{"compound": "orthorhombic lanthanum hydroxycarbonate", "space_group": "P212121", "method": "DFT-r2SCAN", "cv at 298 K [kJ/(kg K)]": 0.504}
{"compound": "C6H16Br4Cu2N2", "space_group": "P21/c", "method": "r2SCAN+rVV10", "cv at 298 K [kJ/(kg K)]": 0.549}
{"compound": "FeMo3S4", "space_group": "P-1", "method": "DFT-r2SCAN", "cv at 298 K [kJ/(kg K)]": 0.371}
{"compound": "RbEu(SO4)2", "space_group": "C2/c", "method": "DFT-r2SCAN", "cv at 298 K [kJ/(kg K)]": 0.468}